Computed values

| crystal | space group | case | theory | calculated electronic band gap [eV] | lab value |
|---|---|---|---|---|---|
| CsCl (caesium chloride) | Pm-3m, No. 221 | under biaxial strain of -4.5% in the (110) plane | GW (G0W0 from LDA) | 7.45 | unstrained CsCl (Pm-3m): band gap 8.1 eV |